Simulation summary

Formula & Symmetry & Method & Net magnetic moment [μB/atom] \\
\hline
Sc4CoRh2 & R-3m, No. 166 & r²SCAN & 0.0 \\
alpha-europium(II) metaborate & - & r²SCAN & 1.0 \\